Simulation summary

Formula, Case, Functional, Remark, In 3d BE shift vs. mean In BE of the defect-free film [eV]
amorphous InGaZnO₄, "In atom (with a share of the trapped electrons; neighbours O at 2.10, 2.12, 2.18 and 2.34 Å; nearest metal In at 2.93 Å; 1.58 Å from the defect) at an O vacancy holding one H (charge -1; as H on metal; the missing O was bonded to 2 In, 1 Ga and 1 Zn; nearest metals In at 1.6 Å, In at 2.0 Å, Zn at 2.2 Å, Ga at 3.3 Å and Ga at 3.4 Å)", r2SCAN ΔSCF, "not checked against measurements; a learned potential made the glass; metals trap two of the electrons, and in HSE06 such forms are almost never as stable as charge +1; without the cell's charged background, about 0.2 eV higher per unit of positive charge", -0.45